Calculated properties

formula	system	theory	remark	log10 of the site-normalized net reaction rate in s⁻¹ at 150 °C, with competing channels neglected	log10 of the site-normalized net reaction rate in s⁻¹ at 250 °C, with competing channels neglected	log10 of the site-normalized net reaction rate in s⁻¹ at 350 °C, with competing channels neglected
a-SiO2 slab with 4.1 surface OH per nm²	reaction O-H* + Mo(NMe2)4 → O-Mo(NMe2)3* + HNMe2 (Mo(NMe2)4 = tetrakis(dimethylamido)molybdenum) at a full inhibitor layer of acetic acid (bound by AcOH + OH* → C2H3O2* + H2O; 3.4 per nm²), 1.45 nm² supercell, gas pressure 10 Pa	transition-state theory on r2SCAN+rVV10	not checked against measurements; from a constrained structure, not a true saddle; one patch of a glass that a learned potential made; the slab has a lower form; with estimated vibrations	-8.8	-8.1	-7.5
TiN(100) (clean surface)	reaction [C2H5O]* + Mo(NtBu)2(NMe2)2 → NMe2* + [C2H5O]Mo(NtBu)2(NMe2) (Mo(NtBu)2(NMe2)2 = bis(tert-butylimido)bis(dimethylamido)molybdenum) at a full inhibitor layer of ethanol (bound by EtOH → C2H5O* + ½ H2; 6.7 per nm²), 1.78 nm² supercell, gas pressure 10 Pa	transition-state theory on optB88-vdW//r2SCAN+rVV10	not checked against measurements; from a constrained structure, not a true saddle; the final products' energy is unknown; with estimated vibrations	-56.6	-47.2	-40.8